{"compound": "adsorbed Al monomer on Si(100)-(2×1) with one H at each end of every surface dimer", "method": "transition-state theory on rev-vdW-DF2 with r2SCAN+rVV10's prefactor", "remark": "the same calculation in r2SCAN+rVV10 missed its lab check on barriers; only a scale, as the barrier is under 3 kT", "rate per path of hopping in the easiest direction (100 °C) [s⁻¹]": 1.7e+11, "rate per path of hopping in the easiest direction (250 °C) [s⁻¹]": 3.7e+11, "rate per path of hopping in the easiest direction (400 °C) [s⁻¹]": 5.7e+11}
{"compound": "(0001) face of bare cobalt", "system": "ordered monolayer of the carboxylic acid C13H26O2 (R-COOH → RCOO* + ½ H2, R = dodecyl), 4.76 molecules per nm², 1 per cell", "method": "r2SCAN+rVV10 on rev-vdW-DF2 geometries", "remark": "this kind of calculation missed its lab check; such changes were mostly too negative", "change in work function on coating [eV]": -1.65}
{"compound": "zinc blende GaN with Mg on 12.5% of the cation sites and Zr on 12.5% of the cation sites", "system": "stress-free, one quasi-random Ga36Mg6Zr6N48 cell", "method": "r2SCAN+rVV10", "volume per cation site [Å³]": 23.97}
{"compound": "organosilicate glass (SiCOH) with CH3/Si = 1 (Si22C22O33H66 model)", "system": "reaction Si-O + H2 → Si-H + H-O of one molecule with one Si-O bond, at one 1.63 Å bond picked as typical, with the attacked Si bonded to 3 O and 1 C, and the leaving O to 2 Si at an angle of 133° to the bond", "method": "transition-state theory on r2SCAN+rVV10", "remark": "not checked against measurements; the glass is a bond-switching model; no tunnelling or back reaction", "log10 of the prefactor in s⁻¹ (including the zero-point term, 25 °C)": 11.0, "log10 of the rate constant in s⁻¹ (once the molecule is beside the bond, 400 °C)": -7.9, "log10 of the rate per bond in s⁻¹ (in equilibrium with the gas at 1 bar, 400 °C)": -13.7, "log10 of the prefactor in s⁻¹ (including the zero-point term, 400 °C)": 10.8, "log10 of the rate constant in s⁻¹ (once the molecule is beside the bond, 900 °C)": -0.1, "log10 of the rate per bond in s⁻¹ (in equilibrium with the gas at 1 bar, 900 °C)": -5.1}
{"compound": "conversion of surface-bound RhCl(CO)2 and BH2 into surface-bound Rh(CO)2 and BH2Cl on Rh(111)", "method": "RPBE//rev-vdW-DF2", "remark": "this method puts whole depositions too far uphill", "reaction energy (each species adsorbed separately) [eV]": 0.17}
{"compound": "breakdown of CH2C(O)CHC(C)O already adsorbed on ruthenium (10-11) into CH2C(CH)O* and CCO*", "method": "harmonic transition-state theory on RPBE//rev-vdW-DF2", "log10 of the forward rate constant in s⁻¹ (200 °C)": 6.0, "log10 of the forward rate constant in s⁻¹ (300 °C)": 7.5, "log10 of the forward rate constant in s⁻¹ (400 °C)": 8.5, "log10 of the backward rate constant in s⁻¹ (300 °C, per site at unit coverages)": 1.8}
{"compound": "clean (110) surface of molybdenum", "system": "surface Mo atom (bonded to 10 Mo, and to C and F of the adsorbate; level with the adsorbate-free surface's top heavy atom; one of 3 alike) beside reacted hexafluorobutadiene (split into C4F4 (on Mo) and 2 × F (on Mo)), coverage 0.89 per nm²", "method": "PBEsol ΔSCF on r2SCAN+rVV10 geometries", "remark": "its lab check passed, but had no case like this; other products may be lower", "core-level Mo 3d5/2 binding energy (from the Fermi level, calibrated to one measured line) [eV]": 227.86, "core-level Mo 3d5/2 binding-energy shift (relative to the substrate's own line) [eV]": -0.04}
{"compound": "Cu", "space_group": "Fm-3m, cubic", "system": "Rh_Cu at the (111) intrinsic stacking fault", "method": "DFT-r2SCAN", "remark": "not checked against measurements", "segregation energy (on the site nearest the fault plane, negative if bound) [eV]": 0.019, "segregation energy (on the lowest site near the fault, negative if bound) [eV]": -0.011}
{"compound": "amorphous SiO2 bearing 4.1 OH per nm², with adsorbed GeCl4", "system": "coverage 0.69 per nm², intact", "method": "rev-vdW-DF2//r2SCAN+rVV10", "remark": "the same calculation in r2SCAN+rVV10 missed its lab check; one small patch, and a learned potential made the glass; the surface is metastable, as it has a lower form", "adsorption energy (negative if bound) [eV]": -0.58}
{"compound": "amorphous In-Ga-Zn oxide (In:Ga:Zn = 2:1:1)", "system": "O atom (bonded to 3 In and 1 Zn; to 3 In without the defect; 2.88 Å from the defect) at interstitial H (charge -1; as H on metal; nearest metals Zn at 1.7 Å, In at 1.9 Å, In at 2.6 Å, Zn at 2.7 Å and In at 3.0 Å)", "method": "LAK on r2SCAN geometries", "remark": "such values missed their lab check; a learned potential made the glass; usually not the lowest form at this charge", "quadrupole coupling C_Q of ¹⁷O [MHz]": 3.45}
{"compound": "gas-phase ion-pair formation e⁻ + SnPhCl3 → SnCl3⁻ + Ph⁺ + e⁻", "method": "r2SCAN-D4//ωB97X-D3(BJ)", "remark": "not checked against measurements", "thermochemical threshold energy at 0 K [eV]": 7.21}
{"compound": "SiF overlayer on C54 TiSi2(131) (mixed Si/Ti termination, a < b < c)", "system": "1.11 nm² cell", "method": "r2SCAN+rVV10//rev-vdW-DF2", "remark": "not checked against measurements; at best metastable in rev-vdW-DF2", "mean formation energy per adsorbate (0.9 per nm², against HF(g), SiH4(g) and H2(g)) [eV]": -2.06}